At the HSE level, Ge_Pb in Y3PbC (space group Pm-3m, cubic) (1 out of 8) shows a substitution energy of 0.27 eV.
According to r²SCAN, C_i^{0} in W2MoCrN4 (space group P-6m2, hexagonal) (32-atom host supercell) has a density of states within about 0.4 eV of the Fermi level of 0.489 states/eV per atom.
According to GGA-PBEsol, a neutral Pd-on-Pt antisite (site 1 of 4) in Pt9Pd2Au (space group P4/mmm) (24-atom cell, from the pure elements) has a formation energy of -0.23 eV.
At the MACE-MPA-0 (machine-learned potential) level, the (100) surface of Ba2Pt2In (space group C2/c) (10.1 Å film) shows a surface energy of 0.44 J/m².
According to HSE, the (11-20) surface of PtAuAg2 (space group P-6m2) (8.4 Å film) (remark: doubtful: differences from other cells or methods may come from unequal k-meshes, smearings or other settings) has a density of states within about 0.2 eV of the Fermi level of 0.282 states/eV per atom.
According to PET-OMat-S (machine-learned potential), BaVNiAsP (space group C2221) has a formation energy of -0.79 eV per atom.
According to HSE, V2Mn3CoSi2 (space group R3m, rhombohedral) (remark: doubtful: it includes the strain energy of another functional's geometry) has a formation energy of -0.03 eV per atom.
At the r²SCAN level, the (100) Mn2Hg5 surface (space group P4/mbm, tetragonal) (4.9 Å slab) shows a density of states within about 0.2 eV of the Fermi level of 0.452 states/eV per atom and a largest spin moment on one atom of 4.356 μB.
At the r²SCAN level, the (001) surface of ReTe2 (space group Pa-3) (9.8 Å film) shows a mean distance to the nearest neighbour of 2.631 Å, a distance between the film's outermost nuclei of 8.235 Å and a shortest distance between two atoms of 2.573 Å.
At the r²SCAN level, In2Al2GaP4As (space group Imm2) shows a volume of 22.8 Å³ per atom.
According to HSE, the (110) V8Ir surface (space group I4/mmm, tetragonal) (18.8 Å slab) (remark: doubtful: it includes the strain energy of another functional's geometry) has a surface energy of 3.10 J/m².
At the HSE12s level, the (010) Rb2Na3Br5 surface (space group C2/m, monoclinic) (4.5 Å slab) shows an ionization energy of 6.74 eV.
At the optB88-vdW level, the (100) In3AsSb2 surface (space group C2/m, monoclinic) (9.1 Å slab) shows a work function of 4.45 eV.
According to GGA-PBEsol, a (110)-oriented film of Ru3Ir2NiAl2 (thickness ≈ 8 Å, indices referred to the ordered cell, Ti substituted for the outermost Al) has a work function of 4.87 eV.
At the GGA-PBEsol level, Ba2AuGa3Ge4 (space group P-4m2, tetragonal) shows a density of states within about 0.4 eV of the Fermi level of 0.329 states/eV per atom.
According to BEEF-vdW, the (11-20) surface of FeCo2Ni (space group R3m) (7.4 Å film) has a density of states within about 0.2 eV of the Fermi level of 1.073 states/eV per atom, a spin polarisation near the Fermi level of -69.98 % and a largest spin moment on one atom of 2.885 μB.